Computed values

tetragonal BaTiSe₃ (space group P4mm) by GGA-PBEsol -> calculated density 5.614 g/cc, mean nearest-neighbour distance 2.653 angstrom, unit-cell edge length a 4.981 angstrom, lattice parameter c 5.031 angstrom, first-shell ⟨d⟩ at the Se site 2.477 angstrom
orthorhombic TlInF₂ (space group Amm2) by RPA@r2SCAN -> E_form -1.7 eV/atom
hexagonal Zr₃Pt₃Ge₂Si (space group P6̄2m) by GGA-PBEsol -> C44 100.3 GPa, Hill-averaged Poisson ratio 0.310, longitudinal wave velocity of the polycrystalline aggregate 5.117 km/s, speed of sound (shear waves, polycrystal) 2.687 km/s, Debye temperature ΘD from the average sound velocity 351.0 K
tetragonal MnRh₂Cd₄ (space group P4/mmm) by r²SCAN -> E_form -0.1 eV/atom